r2SCAN+rVV10 run on Fe2VF6 (P4_2/mnm) finished: net spin moment = 0.00 μB/atom
HSE06 run on SrCa2H4Te (P4/mmm) finished: calculated Eg (direct) = 2.25 eV